Simulation summary

Q: What does r2SCAN give for a Zn atom (with a share of the trapped electrons; neighbours O at 2.01, 2.02, 2.10 and 2.45 Å; nearest metal Zn at 2.61 Å; 1.61 Å from the defect) at an O vacancy (charge 0; the missing O was bonded to 4 Zn; nearest metals Zn at 1.5 Å, Zn at 1.6 Å, Zn at 1.9 Å, Zn at 2.2 Å and Zn at 3.1 Å) in amorphous Ga-Zn mixed oxide with a molar Ga-to-Zn ratio of 1:2 (remark: such values missed their lab check; a learned potential made the glass)?
A: The C_Q (e²qQ/h) of ⁶⁷Zn is 26.4 MHz and the EFG asymmetry parameter η is 0.25.

Q: What does ωB97M-V/C-PCM//B3LYP-D4 give for hydrolytic Hf–N bond scission by H2O in aqueous solution (oxidised hafnium nitride surface modelled as a Hf(OH)₃-NHHf(OH)₃ cluster) (3 extra explicit H2O, pure water, hydrolysis reaction) (remark: this method missed its lab check; the metal has fewer neighbors than in many solids, so may react far more easily than its film; the metal may hold too few waters; ωB97M-V's barriers on metals are below measured ones; forms with a further bridge, which can be much lower, were left out)?
A: The activation free energy at 25 °C (largest rise from the reactants or any earlier minimum) is 83.8 kJ mol⁻¹ and the log10 of the Eyring rate constant per bond (s⁻¹) in pure water at 25 °C is -1.9.

Task: estimate the rev-vdW-DF2 result for a layer of atomic N on the Al-terminated γ-TiAl(110) surface (indices of the four-atom cell, 4.4 N atoms/nm²) (remark: this method missed its lab check on pure metals).
Answer: reaction energy per N atom for NH₃(g) → N* + 3/2 H₂(g), negative if exothermic -0.91 eV

Q: What does TASK give for V_Al near the interfaces of SiO₂ on polar-terminated Al₀.₂₅Ga₀.₇₅N (3.9 Å deep in Al₀.₂₅Ga₀.₇₅N from interface 2, the N-polar (0001̄) face of Al₀.₂₅Ga₀.₇₅N in contact with SiO₂, 4-fold N coordinated) (remark: one site in one model; a metastable level in HSE06; a broken-symmetry spin state; the same calculation in HSE06 missed its lab check)?
A: The defect transition level (+1/0) above EV of Al₀.₂₅Ga₀.₇₅N is 0.13 eV.

Task: estimate the optB88-vdW//rev-vdW-DF2 result for the reaction SiH3N(CH3)2* → SiH2N(CH3)2* + H* on Co/Si-terminated CoSi(100) precovered with 1.9 (Cp) per nm² (1.56 nm² cell) (remark: the same calculation in rev-vdW-DF2 missed its lab check on clean surfaces' barriers; it may split as it lands).
Answer: activation barrier relative to the adsorbed reactant 0.06 eV

Task: estimate the r2SCAN result for B substituting for Si near the interface of HfO₂/SiO₂ on Si₀.₇₅Ge₀.₂₅(001) pseudomorphically strained to Si (interface 1 (upper (001) face of Si₀.₇₅Ge₀.₂₅ under SiO₂), 7.3 Å into Si₀.₇₅Ge₀.₂₅) (remark: one site in one model; shallow levels aren't counted).
Answer: q (E_VBM ≤ EF ≤ E_CBM, Si₀.₇₅Ge₀.₂₅) -1 e

Task: estimate the r²SCAN on r²SCAN+rVV10 geometries result for intact adsorbed SnCl4 on bare TiN(100) surface (adsorption density 0.86 nm⁻²).
Answer: Φ (with adsorbate) 3.85 eV

Task: estimate the binary-encounter-Bethe (BEB) theory on G0W0 levels//ωB97X-D3(BJ) result for gaseous CF2ClI (name: chlorodifluoroiodomethane) (remark: not checked against measurements).
Answer: total electron impact ionisation cross-section at 12 eV 0.477 Å², total electron impact ionisation cross-section at 15 eV 1.87 Å², total electron impact ionisation cross-section at 20 eV 4.28 Å², total electron impact ionisation cross-section at 30 eV 7.93 Å², total electron impact ionisation cross-section at 50 eV 11.0 Å² and total electron impact ionisation cross-section at 70 eV 11.7 Å²